DFT results

r2SCAN+rVV10 predicts that a free-standing (111) slab of polar orthorhombic (Pca21) Hf<sub>0.5</sub>Zr<sub>0.5</sub>O<sub>2</sub> with 5 cation layers (polar axis c, Hf and Zr in alternate planes, with 1 × (O²⁻ added on the positive face and O²⁻ taken off on the negative face) per 45 Å² cell) (remark: not checked against measurements; it may have no barrier to the lower form; only metastable) has a Δd_1,2/d<sub>bulk</sub> (cation layers counted from the positive-polarization face) of 1.3 %, a Δd_2,3/d<sub>bulk</sub> (cation layers counted from the positive-polarization face) of -0.8 %, a Δd_3,4/d<sub>bulk</sub> (cation layers counted from the positive-polarization face) of 0.4 % and a Δd_4,5/d<sub>bulk</sub> (cation layers counted from the positive-polarization face) of -0.3 %.